| Formula | Symmetry | Case | Theory | Result |
|---|---|---|---|---|
| tetragonal Hf2TiN3 | #139 | - | DFT (PBEsol) | V/N 11 A^3/atom |
| GaBPSb | P3m1 | +2% biaxial strain in the (0001) plane | DFT (PBEsol) | unit cell dimension a 3.817 Å; unit cell dimension c 6.241 Å; density 4.920 g cm⁻³; average nearest-neighbour interatomic distance 2.168 Å; minimum first-shell distance around Ga 2.359 Å; maximum first-shell bond length around gallium 2.359 Å |
| tetragonal MgHgS2 | #115 | uniaxial strain ε = -2% along [001] | revPBE | calculated band gap 1.3 eV |
| AlN | - | uniaxially strained by +1.5% along [11-20], zero transverse strain | PBE+D3 | strain energy per atom 2.748 meV per atom; uniaxial stress σ (positive in tension) 5.540 GPa |